DFT results

low-density amorphous InGaZnO$_4$ (5.24 g/cm³), O atom (bonded to 2 In and 2 Zn; 2.70 Å from the defect) at interstitial H (charge -1; as H on metal; nearest metals Zn at 1.6 Å, Zn at 1.7 Å, Ga at 3.0 Å, In at 3.1 Å and Zn at 3.1 Å) by HSE06 on r2SCAN geometries (remark: such values missed their lab check; a learned potential made the glass; usually not the lowest form at this charge; includes a lasting rearrangement of the glass) => C_Q(¹⁷O) -1.65 MHz